First-principles data

## a free-standing (101) film of 6 cation layers cut from tetragonal (P42/nmc) ZrO2, indexed on a 3.6 × 3.6 × 5.2 Å cell, with 2 H2O taken up on each face, doped with 1 Ge for Zr per 45 Å² cell, dopants in the second cation layer
r2SCAN+rVV10 results
remark: this method missed its lab check
E(Ge at site) − E(Ge at mid-film), negative if favorable: -0.307 eV per Ge